Computed values

[HSE06 with spin-orbit coupling where it matters, at 300 K] Ba4Pt3O9 (P1): density-of-states mass of the electrons in HSE06 = 4.58 mₑ
[r2SCAN+rVV10] Sr2Bi2Se5 (strontium bismuth selenide) (P-3m1): exfoliation energy = 18.1 meV/Å²